DFT results

Task: estimate the GGA-PBEsol result for MgPd₂Al (Fm3̄m, cubic).
Answer: resistivity at 300 K 5.6 μΩ cm

Task: estimate the r²SCAN result for SnNbS₄ (P3̄m1, trigonal).
Answer: density 4.19 g/cm³, energy above competing phases 57 meV/atom, cohesive energy 4.38 eV/atom and states at Fermi level 0.25 per eV per atom

Task: estimate the r²SCAN result for MnZnGaGe₂ (Cmme, orthorhombic).
Answer: density 6.49 g/cm³, cohesive energy 3.01 eV/atom and states at Fermi level 0.399 per eV per atom

Task: estimate the r²SCAN result for Nb₆PbBi (Pm3̄, cubic).
Answer: volume 19.2 Å³/atom

Q: What does r²SCAN give for Nd₃AgSnS₇ (P6₃, hexagonal) (spin polarization neglected)?
A: The formation energy is -1.65 eV/atom.

Task: estimate the r2SCAN, from the optical spectrum result for ZrHg₃SiTe (P4/nmm, tetragonal).
Answer: plasma energy of the free electrons 3.13 eV

Q: What does r²SCAN give for K3NaF4 (Fmm2)?
A: The magnetic moment is 0.00 μB/atom.

Q: What does r2SCAN+rVV10 give for copper(I) tetrabromoaluminate (P4̄2c, tetragonal)?
A: The electron effective mass is 0.33 m_e.